First-principles data

formula; space group; system; theory; remark; ΔEb for hole capture, q = -1 (classical, from potential energy curves along the configuration coordinate) [eV]
α-quartz SiO2; P3221; vacancy of Si, net spin 0 μB at charge 0 and 1 μB at charge -1, in a metastable form at charge 0; DD-r2SCAN; "may be a broken-symmetry spin state; one charge is never the lowest (negative U); one vibration describes it poorly; the carrier changes its orbital on the way; from an extrapolated curve; such barriers missed their lab check, and real ones can be far lower"; 2.21